CaCu₄Ga [Cmmm] | DFT (r2SCAN) | formation energy: -0.21 eV/atom
Ca2PdInO6 [P21/c] | DFT (r2SCAN) | formation energy: -1.88 eV/atom